First-principles data

Compound  Symmetry  Theory  Remark  Energy of mixing ΔE_mix (reference states: BaGeO3 and BaSiO3, both in space group P212121) [meV atom⁻¹]
Ba2SiGeO6  P21  r²SCAN0  doubtful: it includes the strain energy of another functional's geometry  4.091